crystal	space group	theory	remark	conduction-band effective mass [m0]
tetragonal BeInAlS4	I-4	LDA	-	0.27
CdAlPSe	R3m	LMBJ	-	0.19
AuReO4	I-4	PBEsol	-	0.99
monoclinic YBi3S4Se2	Pm	r2SCAN+D3(BJ)	-	0.31
monoclinic MgZnGe2As4	Pc	SG4	-	0.05
monoclinic ZnCdH2O2F2	Pm	PBEsol+D3(BJ)	-	0.36
tetragonal In3P2As	P-4m2	r²SCAN	-	0.05
SnHg2TeSSe	P21	WC	-	0.37
triclinic NaSr2InI4Br2	P1	r²SCAN	-	0.98
monoclinic Mg2BeTe3	Cc	WC	-	0.16
Fe4AsP3Te4	P1	PBEsol	-	1.03
trigonal KGeP	P3m1	LDA	-	0.26
monoclinic BaPbBiTaO6	Cm	r²SCAN	-	0.74
TiIrP	F-43m	PBEsol	-	0.55
rhombohedral Ba4TeSe3	R-3m	AM05	-	0.41
tetragonal BeCu2Cl4	I-42m	PBEsol+D3(BJ)	-	0.33
triclinic SiGe3S4Se4	P1	PBEsol	-	0.73
rhombohedral Cs2AuF	R-3m	r²SCAN	-	0.45
Ba2MgO3	Immm	WC	-	0.49
tetragonal AgCuAl2Te4	I-42m	LDA	-	0.10
orthorhombic Hf2PbSiO8	Cmm2	PBEsol	-	0.36
tetragonal CaPb2SnTe4	P4/mmm	mBEEF	-	0.16
CaSnSeO6	P312	PBEsol+D3	-	0.46
monoclinic RbNaIn2Br4	P2/m	r²SCAN	doubtful	0.43